Simulation summary

According to PBEsol, Sn3Ge4Si3 (Imm2) (-0.75% biaxial strain in the (001) plane) has a DOS within ~0.2 eV of E_F of 0.027 states/eV per atom, a ΔE vs. the undeformed cell of 1.082 meV per atom and a ⟨σ_∥⟩ (tension positive) of -0.841 GPa.